According to r²SCAN, YCuAsO in P4/nmm, #129 has a bulk modulus B_0 of 88 GPa. According to r²SCAN, MgScTi₆N₈ (magnesium scandium titanium nitride) in Fm3̄m, #225 has a color coordinate difference a* − b* of 22. According to r2SCAN+rVV10, HgPt₃S₄ (mercury platinum sulfide) in P2₁/c, #14 has an E_f of -0.43 eV atom⁻¹. At the Boltzmann equation in PET-MAD, on a structure that the potential relaxed and DFT didn't level, Be4AlAsPo4 in R3m (temperature: 300) shows an average κ_L at 300 K (MLIP, BTE) of 34.22 W m-1 K-1, a κ_ph at 300 K along the most thermally conductive direction, from the BTE using a machine learning potential (MLP) of 41.26 W m-1 K-1, a smallest eigenvalue of κ_lat (ML potential, phonon BTE, T = 300 K) of 20.13 W m-1 K-1, a ratio of κ_L along the most conductive direction to that along the least conductive at 300 K (Boltzmann transport, ML interatomic potential) of 2.05, a κ_L,avg (300 K, isotopically pure, BTE, MLIP) of 34.22 W m-1 K-1 and a mean ratio of phonon linewidth to phonon frequency at 300 K from the Boltzmann equation with MLIP force constants of 0.50 %.